Computed values

Within r2SCAN meta-GGA, ε-Mg₂(PO₄)(OH) is found to have a dNN(H–O) of 0.97 Å, a dNN(P–O) of 1.51 Å and a dNN(Mg–O) of 1.92 Å.
monoclinic Zn₂CoTeO₆ (C2/c) was studied in r²SCAN+U, where its dNN(Te–O) equals 1.91 Å, its dNN(Zn–O) equals 1.92 Å and its dNN(Co–O) equals 2.05 Å.
Within r²SCAN+U+rVV10, triclinic NH₄FeBr₃ (P1) is found to have a dNN(N–H) of 1.02 Å, a dNN(H–Br) of 2.39 Å and a dNN(Fe–Br) of 2.56 Å.
Tl2BaMo2O8 (R-3m) was studied in r2SCAN meta-GGA, where its dNN(Mo–O) equals 1.76 Å, its dNN(Ba–O) equals 2.76 Å and its dNN(Tl–O) equals 2.81 Å.
Within r2SCAN meta-GGA, LaSbF8 (P21/m) is found to have a dNN(Sb–F) of 1.85 Å and a dNN(La–F) of 2.32 Å.
rhombohedral Zn₂Fe₃CrO₈ (R3̄m) was studied in r²SCAN+U, where its dNN(Zn–O) equals 1.96 Å, its dNN(Cr–O) equals 2.00 Å and its dNN(Fe–O) equals 2.02 Å.
tetragonal EuCrO₄ (I4₁/amd) was studied in r2SCAN meta-GGA, where its dNN(Cr–O) equals 1.67 Å and its dNN(Eu–O) equals 2.42 Å.
monoclinic AgMgGaSe₃ (Cm) was studied in r²SCAN+rVV10, where its dNN(Ga–Se) equals 2.35 Å, its dNN(Mg–Se) equals 2.53 Å and its dNN(Ag–Se) equals 2.63 Å.
hexagonal BaNb₄O₁₁ (P6₃22) was studied in r2SCAN meta-GGA, where its dNN(Nb–O) equals 1.96 Å and its dNN(Ba–O) equals 2.61 Å.
Within r2SCAN meta-GGA, monoclinic Bi₂Zr₂O₇ (P2₁) is found to have a dNN(Zr–O) of 2.03 Å and a dNN(Bi–O) of 2.13 Å.
Within r2SCAN meta-GGA, monoclinic SrHf(PO₄)₂ (C2/m) is found to have a dNN(P–O) of 1.50 Å, a dNN(Hf–O) of 2.02 Å and a dNN(Sr–O) of 2.60 Å.
Within r2SCAN meta-GGA, rhombohedral Ga₇S₁₀ (R32) is found to have a dNN(Ga–S) of 2.21 Å.
monoclinic SrCaN₂ (C2/m) was studied in r2SCAN meta-GGA, where its distance between nearest nitrogen atoms equals 1.24 Å, its dNN(Ca–N) equals 2.41 Å and its dNN(Sr–N) equals 2.61 Å.
CuFe2InSe4 (I-42m) was studied in r2SCAN meta-GGA, where its dNN(Cu–Se) equals 2.41 Å, its dNN(Fe–Se) equals 2.45 Å and its dNN(In–Se) equals 2.61 Å.
Within r2SCAN meta-GGA, hexagonal YScO₃ (P6₃cm) is found to have a dNN(Sc–O) of 2.03 Å and a dNN(Y–O) of 2.29 Å.
Within r2SCAN meta-GGA, tetragonal LiBeAs (P4/nmm) is found to have a dNN(Be–As) of 2.32 Å and a dNN(Li–As) of 2.65 Å.